Calculated properties

At the DD-PBE0 on HSE06 geometries level, Ba on Hf's site next to interstitial Li in monoclinic HfO2 (P21/c) (charge 0, spin 1/2, about C1 symmetry) (remark: this charge is never the stable one) shows a total barium spin population of 0.01 electrons, a total hafnium spin population of -0.03 electrons, a total lithium spin population of 0.00 electrons and a total oxygen spin population of 1.02 electrons.